First-principles data

crystal, symmetry, method, calculated E_g [eV]
CaF6Sn, R-3, DFT-r2SCAN, 6.70
O54TiZr26, Fm-3m, DFT-r2SCAN, 2.54
Cr7Mn16O32Pt, P-1, DFT-HSE06, 1.88
As32Mg7Si16SrZn8, I-4, r²SCANh, 1.90
Ac2Ga2Te, R-3m, r²SCAN+rVV10, 0.00
As2Se5, Fdd2, DFT-HSE06, 2.39
O4SnZr, Cmmm, DD-r²SCANH with spin-orbit coupling, 4.91
Cl9Cs3Hg2Mn, P-3m1, HSE06+D3, 1.16